Crystal & Space group & Functional & Remark & Highest-frequency Γ mode without LO–TO splitting [cm-1] \\
\hline
HfIrAuSn & I-4m2 & GGA-PBEsol & without LO-TO splitting & 157 \\